Simulation summary

Within GGA-PBEsol, ordered Mg<sub>0.5</sub>Zn<sub>0.5</sub>MoN<sub>2</sub> (P-3m1) is found to have a calculated smallest direct gap of 1.757 eV.

SnGe<sub>2</sub>SeTe<sub>2</sub> (I4/mmm) was studied in HSE, where its calculated smallest direct gap equals 0.340 eV.

C<sub>6</sub>FI<sub>2</sub>N<sub>3</sub>O<sub>6</sub> (C2) (1 GPa) was studied in HSE06+D3, where its calculated smallest direct gap equals 2.987 eV.

Within r²SCAN-L, ordered Y<sub>3</sub>Sc<sub>0.5</sub>Al<sub>0.5</sub>N<sub>4</sub> (P2/m) is found to have a calculated smallest direct gap of 0.475 eV.